Calculated properties

compound, symmetry, system, method, result
scheelite-type YVO4, I41/a, -, HSE06 hybrid DFT, lowest Γ-point phonon frequency excluding acoustic modes (imaginary reported as negative) 150.3 cm-1
Cd5S2Se2Te, I-4m2, -, r2SCAN meta-GGA, "lowest Γ-point phonon frequency excluding acoustic modes (imaginary reported as negative) 30.26 cm-1; κl,avg (300 K) 4.209 W/mK; lattice thermal conductivity κ⊥ (normal to c) at 300 K 4.729 W/mK; mean phonon thermal conductivity κph at 300 K, excluding phonon-isotope scattering 4.272 W/mK"
Ag2SnSTe2, "P3m1, No. 156", -, DFT (PBEsol), lowest Γ-point phonon frequency excluding acoustic modes (imaginary reported as negative) 32.43 cm-1
PbLaZnNbO6, "R3, No. 146", -, r2SCAN meta-GGA, lowest Γ-point phonon frequency excluding acoustic modes (imaginary reported as negative) 81.15 cm-1; average ε∞ 5.381; polarization-averaged long-wavelength refractive index 2.320; birefringence n∥ − n⊥ relative to the optic axis -0.013
Mg3BAsO3, "P63/mmc, No. 194", -, PET-OMAD-S+D3(BJ) (machine-learned potential), lowest Γ-point phonon frequency excluding acoustic modes (imaginary reported as negative) -251.4 cm-1
FeSi-type RuSi, "P213, No. 198", uniaxially strained by +0.5% along [110], SOGGA11, lowest Γ-point phonon frequency excluding acoustic modes (imaginary reported as negative) 167.2 cm-1
PdCuIn2, "Fm-3m, No. 225", -, HSE06 hybrid DFT, lowest Γ-point phonon frequency excluding acoustic modes (imaginary reported as negative) 87.35 cm-1
MgCdSi2P4, I-4, +2.4% biaxial strain in the (001) plane, HISS, lowest Γ-point phonon frequency excluding acoustic modes (imaginary reported as negative) 100.3 cm-1
AlIr2Sn2, "P-3m1, No. 164", -, DFT (PBEsol), lowest Γ-point phonon frequency excluding acoustic modes (imaginary reported as negative) 87.39 cm-1; phonon contribution to the basal-plane electrical resistivity at 300 K 11.03 μΩ·cm; phonon resistivity ρph parallel to c at T = 300 K 26.25 μΩ·cm; λ 0.245; 300 K electron mean free path 15.59 nm
CuPN2, I-42d, +1.5% uniaxial strain along [110], r2SCAN meta-GGA, "lowest Γ-point phonon frequency excluding acoustic modes (imaginary reported as negative) 113.7 cm-1; κl,avg (300 K) 13.59 W/mK; lattice thermal conductivity κ⊥ (normal to c) at 300 K 13.00 W/mK; c-axis lattice thermal conductivity at 300 K 14.76 W/mK; mean phonon thermal conductivity κph at 300 K, excluding phonon-isotope scattering 13.63 W/mK"
YMgZnAl, "F-43m, No. 216", under an applied pressure of 1.5 GPa, r2SCAN meta-GGA, lowest Γ-point phonon frequency excluding acoustic modes (imaginary reported as negative) 140.0 cm-1
Zn2AlBiO6, "R3, No. 146", -, DFT (PBEsol), lowest Γ-point phonon frequency excluding acoustic modes (imaginary reported as negative) 118.5 cm-1
ZrSnSSe3, Cm, -, r2SCAN+D3(BJ), lowest Γ-point phonon frequency excluding acoustic modes (imaginary reported as negative) 22.87 cm-1
GeCl3, "R-3, No. 148", at the lattice parameters of SiCl3, rVV10, lowest Γ-point phonon frequency excluding acoustic modes (imaginary reported as negative) 42.15 cm-1
LiZrIrPb, F-43m, -, PET-MAD-S 1.6 (machine-learned potential), lowest Γ-point phonon frequency excluding acoustic modes (imaginary reported as negative) 122.7 cm-1
Ge3Si5, "R3m, No. 160", uniaxially strained by +1.6% along [0001], HSE12s, lowest Γ-point phonon frequency excluding acoustic modes (imaginary reported as negative) 66.99 cm-1